Simulation summary

rhombohedral Mg5Te4S [R3m] / HSE06 / calculated min. direct gap 2.73 eV / calculated E_gap with SO coupling 2.44 eV
GeN [P-1] / r²SCAN / calculated min. direct gap 0.33 eV